Calculations on α-BaCu2Se2 with r²SCAN yield a hole effective mass (harmonic mean over directions) of 0.442 m_e. Calculations on Pt2S3Te [P-1] with OFR2 yield an average volume per atom of 21.3 Å3/atom. With HSE, we obtain for Pt2Ni3Al5 [P4/mmm] a density of electronic states g(E) within roughly 0.2 eV on either side of the Fermi level of 0.261 states/eV per atom. With GGA-PBEsol, we obtain for CdSnZn2Te4 [I-4] an average volume per atom of 33.2 Å3/atom. Calculations on PdNi6 [C2/m] with PET-OMat-S (machine-learned potential) yield a G_H of 80.35 GPa, a polycrystalline Young's modulus (Hill) of 212.2 GPa, a Poisson's ratio from the Hill-averaged bulk and shear moduli of 0.320, a longitudinal sound speed in the polycrystalline material of 5.668 km/s, a transverse elastic wave velocity in the polycrystal of 2.914 km/s and a Debye temperature (elastic) of 430.5 K. Calculations on PbZnSe2 [C2/m] with PET-MAD-S 1.6 (machine-learned potential) yield an average volume per atom of 24.4 Å3/atom. With r²SCAN, we obtain for Mn6Ge2P [P-62m] (spin-restricted) an average volume per atom of 11.2 Å3/atom. With BEEF-vdW, we obtain for Cs2TaBr6 [Fm-3m] a Poisson's ratio from the Hill-averaged bulk and shear moduli of 0.284, a longitudinal sound speed in the polycrystalline material of 1.922 km/s, a transverse elastic wave velocity in the polycrystal of 1.056 km/s and a Debye temperature (elastic) of 103.2 K. With GGA-PBEsol, we obtain for RbNa2Ag3P2 [R-3m] a theoretical density of 4.641 g/cm3, an average nearest-neighbor distance ⟨d_NN⟩ of 2.721 angstrom, an a-axis lattice constant of 5.683 angstrom, a c-axis length of 19.84 angstrom and a mean Ag-site bond distance (CN = 2) of 2.439 angstrom. With MACE-MPA-0 (machine-learned potential), we obtain for Cs2CdGeTe4 [I-42m] a G_H of 5.91 GPa, a polycrystalline Young's modulus (Hill) of 15.46 GPa, an elastic tensor component C11 of 19.82 GPa, an elastic tensor component C12 of 8.86 GPa, an elastic tensor component C13 of 5.29 GPa and an elastic tensor component C33 of 48.02 GPa. With HSE, we obtain for Sr2UMgO6 [Fm-3m] a calculated band-gap energy of 4.16 eV. With HSE06@PBE, we obtain for LiCaH3 [Pm-3m] a calculated band-gap energy of 2.36 eV.